First-principles data

| compound | space group | theory | remark | ΔH<sub>f</sub> [eV atom⁻¹] |
|---|---|---|---|---|
| AgH<sub>4</sub>C<sub>2</sub>N<sub>3</sub>Te<sub>2</sub> | P2<sub>1</sub>/c | HSE06+D3(BJ) | doubtful: it includes the strain energy of another functional's geometry | 0.0 |